DFT results

We ran the Bethe-Salpeter equation (on r²SCAN's bands, from G0W0's gap) on CaSiN2 (space group Cc) (gap: G0W0) and found that its calculated first bright exciton energy (based on the G0W0 gap) is 5.54 eV. When β-sodium tetrahydridoborate (space group P4₂/nmc, #137) (gap: G0W0) is calculated with the Bethe-Salpeter equation (on r²SCAN's bands, from G0W0's gap), the calculated first bright exciton energy (based on the G0W0 gap) is 8.71 eV. We ran the Bethe-Salpeter equation (on r²SCAN's bands, from G0W0's gap) on triclinic LiPHF₅ (space group P1, #1) (gap: G0W0) and found that its calculated first bright exciton energy (based on the G0W0 gap) is 10.25 eV. We ran the Bethe-Salpeter equation (on r²SCAN's bands, from G0W0's gap) on monoclinic disodium trisilicate (space group P2₁/c, #14) and found that its calculated first bright exciton energy (based on the G0W0 gap) is 6.89 eV.